Calculated properties

| Crystal | System | Theory | Remark | Result |
|---|---|---|---|---|
| HCO* → CH* + O* on Al/Ru-terminated RuAl(110) | - | rev-vdW-DF2 | not checked against measurements | reaction energy (each species adsorbed separately) -0.86 eV |
| reaction Cu(dmap)2* + H* → Cu(dmap)* + Hdmap* on Al/Cu-terminated η2-CuAl(001) (axes b < c < a) | Hdmap: 1-dimethylamino-2-propanol, dmap: 1-dimethylamino-2-propoxide | rev-vdW-DF2 | this method puts whole depositions too far uphill | reaction energy (each species adsorbed separately) 0.37 eV |
| NH(ads) + O(ads) → OH(ads) + N(ads) on Co/Si-terminated CoSi<sub>2</sub>(110) | - | RPBE//rev-vdW-DF2 | not checked against measurements | reaction energy (each species adsorbed separately) 1.55 eV |
| decomposition of surface-bound CHCHCH to surface-bound C<sub>2</sub>H<sub>2</sub> and CH on aluminum-terminated Ni<sub>2</sub>Al<sub>3</sub>(10-11) | - | RPBE//rev-vdW-DF2 | not checked against measurements | reaction energy (each species adsorbed separately) -0.59 eV |
| dissociation of adsorbed NHN into adsorbed N<sub>2</sub> and H on Ir(100) | - | optB88-vdW//rev-vdW-DF2 | not checked against measurements | reaction energy (each species adsorbed separately) -0.48 eV |
| reaction SiHCl3* → SiHCl2* + Cl* on Si-terminated PtSi(011) (axes b < a < c) precovered with 3.8 CH2CHCH2 per nm² | 1.58 nm² surface supercell | optB88-vdW//rev-vdW-DF2 | not checked against measurements | reaction energy (each species adsorbed separately) -1.05 eV |
| the reaction Si(CH3)3(N(C(CH3)(NCH3))(CH3))* → Me-amd* + Si(CH3)3* on Co(0001) | Me-amd: N,N'-dimethylacetamidinate | rev-vdW-DF2 | not checked against measurements | reaction energy (each species adsorbed separately) -0.59 eV |
| reaction Hf(MeCp)(CH3)* → Hf(CH3)* + (MeCp)* on Hf/N-terminated HfN(100) | - | rev-vdW-DF2 | this method puts whole depositions too far uphill | reaction energy (each species adsorbed separately) 1.31 eV |
| Al(N(CH<sub>3</sub>)<sub>2</sub>)2F* ⟶ Al(N(CH<sub>3</sub>)<sub>2</sub>)2* + F* over Al-terminated D023-ZrAl<sub>3</sub>(110) | - | rev-vdW-DF2 | this method puts whole depositions too far uphill | reaction energy (each species adsorbed separately) 0.32 eV |
| reaction N2* → 2 N* on Si-terminated NbSi2(10-12) precovered with 5.9 N per nm² | 1.53 nm² surface supercell | rev-vdW-DF2 | not checked against measurements; the surface itself rearranges; the layer rearranges into a lower form than its reference | reaction energy (each species adsorbed separately) -1.16 eV |
| HfF<sub>4</sub> (100) | ligand transfer F* + Al(CH3)3 → CH3* + AlF(CH3)2, which hands CH3 to a top Hf atom (originally bonded to 6 F; already with 1 CH3 in place of as many F), surface unit cell of 1.52 nm² | HSE06-D3(BJ)//r2SCAN+rVV10 | not checked against measurements; the product has a lower form | reaction energy (from the separated reactants to the separated products) 0.79 eV; desorption energy of the gaseous product 2.03 eV |
| the reaction (EtCp)* → cyclo[C(CHCH3)CHCHCHCH]* + H* on Al-terminated NiAl(100) | - | optB88-vdW//rev-vdW-DF2 | not checked against measurements | reaction energy (each species adsorbed separately) -0.29 eV |
| reaction Mo((CH3)3CN)2* → Mo((CH3)3CN)* + (CH3)3CN* on Mo/Si-terminated tetragonal MoSi2(110) | - | r2SCAN+rVV10//rev-vdW-DF2 | this method puts whole depositions too far uphill | reaction energy (each species adsorbed separately) 0.37 eV |
| acac ligand loss from Al(acac)* to give Al* + acac* on Pt(111) | acac: acetylacetonate | optB88-vdW//rev-vdW-DF2 | this method puts whole depositions too far uphill | reaction energy (each species adsorbed separately) 2.29 eV |
| otherwise H-saturated 3C-SiC(001)-2×1 slab | reaction H(g) + CH3* → CH4(g) (abstraction by a radical) at a surface Si atom, H* on an Si next to the site, 1.52 nm² cell | rev-vdW-DF2//r2SCAN+rVV10 | not checked against measurements | reaction energy (from the separated reactants to the separated products) -1.37 eV; reaction energy (from the separated reactants to the adsorbed products, before desorption) -1.47 eV; desorption energy of the gaseous product 0.10 eV |
| bond cleavage in AlH(CH<sub>3</sub>)<sub>2</sub>* yielding Al(CH<sub>3</sub>)<sub>2</sub>* and H* on the Al/Ir-terminated (110) facet of IrAl decorated with Ir adatoms at 15.6 nm⁻² | 1.02 nm² surface supercell | r2SCAN+rVV10//rev-vdW-DF2 | this method puts whole depositions too far uphill; a bond is so stretched that an adsorbate may be little more than its pieces; a pose with a barely broken bond is lower; an adsorbed state may be short-lived; it may split as it lands | reaction energy (each species adsorbed separately) -0.11 eV |
| the reaction SiH3CH3* → SiH2CH3* + H* on Si-terminated C54-TiSi2(111) precovered with 3.7 N(CH3)2 per nm² | 1.36 nm² cell | optB88-vdW//rev-vdW-DF2 | not checked against measurements | reaction energy (each species adsorbed separately) -0.05 eV |
| borophosphosilicate glass with three B and two P to 14 Si (modelled as Si28B6P4O75) | reaction B-O + HBr → B-Br + H-O of one molecule with one B-O bond, at one 1.35 Å bond picked as typical, with the attacked B bonded to 3 O, and the leaving O to 1 B and 1 Si at an angle of 142° to the bond | r2SCAN+rVV10 | this method missed its lab check on reaction energies; the glass is a bond-switching model | reaction energy (from the free gas and the empty glass, negative if favourable) 0.80 eV |
| cleavage reaction N<sub>2</sub>H<sub>4</sub>(a) → 2 NH<sub>2</sub>(a) on the C<sub>6</sub>H<sub>6</sub>-covered Mo(110) facet (1.1 C<sub>6</sub>H<sub>6</sub> per square nanometre) | 1.75 nm² surface supercell | optB88-vdW//rev-vdW-DF2 | not checked against measurements | reaction energy (each species adsorbed separately) -2.79 eV |
| clean InP(001)-(2×4) in the mixed-dimer model | reaction Si2H6(g) → SiH3* + SiH3* (dissociative adsorption; SiH3 goes to the P atom and SiH3 to the In atom) at the two atoms of one dimer (bare In and bare P), surface cell area 2.77 nm² | rev-vdW-DF2//r2SCAN+rVV10 | not checked against measurements; the path's product lies well above the lowest | reaction energy (from the separated reactants to the product) 0.02 eV |
| hydrogenated a-SiC containing 42 atom % H (Si<sub>40</sub>C<sub>44</sub>H<sub>60</sub> supercell) | reaction Si-Si + CH3OH → Si-OCH3 + H-Si of one molecule with one Si-Si bond, scission of a representative 2.47 Å Si–Si bond, attacked end attached to 3 C and 1 Si, leaving end to 3 C and 1 Si at 101°, 110° and 119° relative to the scissile bond | rev-vdW-DF2 on r2SCAN+rVV10 geometries | the same calculation in r2SCAN+rVV10 missed its lab check on reaction energies; the glass is a bond-switching model | reaction energy (from the free gas and the empty glass, negative if favourable) 0.70 eV |
| the reaction SiH2Cl2* → SiHCl2* + H* on Si-terminated IrSi(011) (axes b < a < c) precovered with 7.6 Si per nm² | 1.57 nm² cell | optB88-vdW//rev-vdW-DF2 | not checked against measurements; a pose with a barely broken bond is lower; an adsorbed state may be short-lived | reaction energy (each species adsorbed separately) -0.99 eV |
| amorphous GeSe network | reaction Ge-Ge + H2O → Ge-OH + H-Ge of one molecule with one Ge-Ge bond, lowest value found among bonds of this type | r2SCAN+rVV10 | this method missed its lab check on reaction energies; a learned potential made the glass | reaction energy (from the free gas and the empty glass, negative if favourable) 0.12 eV |
| adsorbate-free AlN(10-10) | etch step (*F)(*NH)AlF2 → the surface without it + AlF3(g) (AlF3 leaving; once the site has reacted with 3 HF), 0.93 nm² supercell | rev-vdW-DF2//r2SCAN+rVV10 | not checked against measurements; it's only for a move to another site; the initial surface has a lower form | reaction energy (to the adsorbed products, before desorption) -1.16 eV |
| reaction Rh(MeCp)(chd)* + H* → Rh(chd)* + MeCpH* on Rh(100) | MeCpH: 1-methylcyclopentadiene, chd: 1,3-cyclohexadiene | optB88-vdW//rev-vdW-DF2 | this method puts whole depositions too far uphill; an adsorbed state has a lower form, perhaps behind a barrier | reaction energy (each species adsorbed separately) -2.20 eV |
| the reaction ScI* → Sc* + I* on Sc/Si-terminated ScSi(010) (axes c < a < b) | - | RPBE//rev-vdW-DF2 | this method puts whole depositions too far uphill | reaction energy (each species adsorbed separately) 0.39 eV |
| H-covered diamond(110) | reaction Cl(g) + H* → HCl(g) (abstraction by a radical) at a surface C atom, 1.07 nm² cell | HSE06-D3(BJ)//r2SCAN+rVV10 with a CCSD(T) cluster correction | not checked against measurements | reaction energy (from the separated reactants to the separated products) -0.10 eV |
| amorphous SiO2 of low density | reaction Si-O + HCl → Si-Cl + H-O of one molecule with one Si-O bond, at one 1.62 Å bond picked as typical, with the attacked Si bonded to 4 O, and the leaving O to 2 Si at an angle of 123° to the bond | r2SCAN on r2SCAN+rVV10 geometries | the same calculation in r2SCAN+rVV10 missed its lab check on reaction energies; the glass is a bond-switching model | reaction energy (from the free gas and the empty glass, negative if favourable) 1.03 eV |
| organosilica glass (SiCOH) with equimolar CH3 and Si (model composition Si<sub>22</sub>C<sub>22</sub>O<sub>33</sub>H<sub>66</sub>) | reaction Si-O + CH3OH → Si-OCH3 + H-O of one molecule with one Si-O bond, for one representative 1.63 Å Si–O bond, attacked Si coordinated by 3 O and 1 C, leaving O by 2 Si, Si–O–Si angle 148° | r2SCAN+rVV10 | this method missed its lab check on reaction energies; the glass is a bond-switching model | reaction energy (from the free gas and the empty glass, negative if favourable) 0.10 eV |
| reaction HCOOH* → HCO* + OH* on Ru(0001) precovered with 1.3 hfac per nm² | 1.59 nm² cell, hfac: hexafluoroacetylacetonate | r2SCAN+rVV10//rev-vdW-DF2 | not checked against measurements; an adsorbed state may be short-lived | reaction energy (each species adsorbed separately) -0.44 eV |
| amorphous Si2N2O with 1.7 NH2, 3.4 OH and 3.4 NH per nm² | etch step (*NH)2(*O)Si(OH) + HF(g) + NH3(g) → (*NH)2(*O)SiF + H2O(g) + NH3(g) (HF replacing OH, with NH3 as the proton's relay), at the Si that starts bonded to O at 1.62, O at 1.66, N at 1.70 and N at 1.73 Å, whose 1.62 Å bond breaks, 1.18 nm² cell | r2SCAN+rVV10 | not checked against measurements; its edge-sharing tetrahedra may be unusually reactive; one patch of a glass that a learned potential made; one site of one small amorphous model; the surface is metastable, as it has a lower form | reaction energy (from the separated reactants to the separated products) -0.28 eV; reaction energy (from the separated reactants to the adsorbed products, before desorption) -1.15 eV; desorption energy of both gaseous products 0.87 eV |
| 7 at.% F-doped silica glass (SiOF) modeled as Si<sub>36</sub>F<sub>8</sub>O<sub>68</sub> | reaction Si-O + H2S → Si-SH + H-O of one molecule with one Si-O bond, lowest value found among bonds of this type | r2SCAN+rVV10 | this method missed its lab check on reaction energies; the glass is a bond-switching model | reaction energy (from the free gas and the empty glass, negative if favourable) 0.10 eV |